Calculations on orthorhombic Sc3As2S (space group #71) with GGA-PBEsol yield a calculated density of 4.64 g/cm^3, an E_hull (compound itself excluded from the hull) of -3 meV atom⁻¹ and a total density of states (TDOS) at E_F of 0.28 per eV per atom.
With B3LYP, we obtain for Mg26BeSe27 (space group Fm-3m) a calculated density of 4.08 g/cm^3 and an E_hull (compound itself excluded from the hull) of 156 meV atom⁻¹.